DFT results

## Al$_{3}$PAs$_{2}$ (space group P3m1)
DFT (LDA) results
formation energy: -0.5 eV per atom

## Pb$_{2}$Sn$_{2}$SeTe$_{3}$ (space group Pm)
DFT-r2SCAN results
remark: doubtful: it includes the strain energy of another functional's geometry
formation energy: -0.4 eV per atom

## GaIn$_{4}$P$_{2}$As$_{3}$ (space group R3m)
DFT-PBE results
formation energy: -0.2 eV per atom

## TaNbC$_{2}$ (space group R-3m)
DFT-PBEsol results
formation energy: -0.7 eV per atom